Formula; Symmetry; Theory; avg. NN distance at the Sb site (6 neighbors) [Å]
ScAg2SbS4; P2/m; r2SCAN; 2.726
BiSbSe4; C2/m; rev-vdW-DF2; 2.857
Sb4SSe5; C2/m; r2SCAN; 2.908
GdSbO4; P2/c; PBEsol; 2.025